DFT results

r²SCAN+rVV10 gives AlN(10-10), with one F on each top Al and one H on each top N, after replacing 2.2 N per nm² by 3 F each (0.93 nm² cell) (remark: a rebuilt layer, which a real surface needn't reach) a number of back bonds broken in the simulation cell of 2.